Calculated properties

We ran hybrid DFT (HSE06) on the N-Y pair (NO–YTi) in anatase TiO2 (I4_1/amd) (charge +1, spin 1/2, about Cs symmetry, nucleus: Y with 5 O at 2.12 to 2.26 Å and 1 N at 2.42 Å, part of the defect, 2.42 Å from the atom with the most spin) (remark: the isotropic part lacks core polarization) and found that its yttrium-89 principal hyperfine coupling closest to zero is 3.21 MHz, its ⁸⁹Y principal hyperfine coupling constant (intermediate in magnitude) is 4.42 MHz and its yttrium-89 principal hyperfine coupling of greatest magnitude is 5.28 MHz.
When F on O's site next to Zr on Y's site in cubic Y2O3 (Ia-3) (charge -1, spin 1/2, on the Y site with 6 O at a mean 2.28 Å, about C1 symmetry, nucleus: Y with 6 O at 2.24 to 2.38 Å, 3.71 Å from the atom with the most spin) is calculated with hybrid DFT (HSE06) (remark: hardly checked against measurements for such a metal; the orbital term is left out, and may be large; the isotropic part lacks core polarization), the yttrium-89 principal hyperfine coupling closest to zero is -18.1 MHz, the ⁸⁹Y principal hyperfine coupling constant (intermediate in magnitude) is -19.0 MHz and the yttrium-89 principal hyperfine coupling of greatest magnitude is -27.3 MHz.
We ran hybrid DFT (HSE06) on the La-Y pair (LaZr–YZr) in ordered Hf0.5Zr0.5O2 (Pc) (polar orthorhombic phase, Hf and Zr in alternate (001) planes, charge -1, spin 1/2, about C1 symmetry, nucleus: Y with 8 O at 2.14 to 2.92 Å, part of the defect, 2.23 Å from the atom with the most spin) (remark: this charge is never the stable one; the isotropic part lacks core polarization) and found that its yttrium-89 principal hyperfine coupling closest to zero is 7.12 MHz, its ⁸⁹Y principal hyperfine coupling constant (intermediate in magnitude) is 8.33 MHz and its yttrium-89 principal hyperfine coupling of greatest magnitude is 8.77 MHz.
When the Cl-Y pair (ClO–YAl) in sapphire (Al2O3) (charge 0, spin 1/2, about C1 symmetry, nucleus: Y with 8 O at 2.09 to 3.07 Å and 1 Cl at 2.44 Å, part of the defect and with the most spin) is calculated with hybrid DFT (HSE06) (remark: hardly checked against measurements for such a metal; this charge is never the stable one; the orbital term is left out, and may be large; the isotropic part lacks core polarization), the yttrium-89 principal hyperfine coupling closest to zero is 3.05 MHz, the ⁸⁹Y principal hyperfine coupling constant (intermediate in magnitude) is -4.86 MHz and the yttrium-89 principal hyperfine coupling of greatest magnitude is 16.0 MHz.